| crystal | case | theory | remark | C_Q (e²qQ/h) of ¹⁷O [MHz] |
|---|---|---|---|---|
| low-density a-InGaZnO4 model with ρ = 4.75 g·cm⁻³ | O atom (bonded to 2 In and 2 Zn at 1.96 to 2.32 Å), defect-free, quenched sample 4 | HSE06 on r2SCAN geometries | such values missed their lab check; a learned potential made the glass | -3.10 |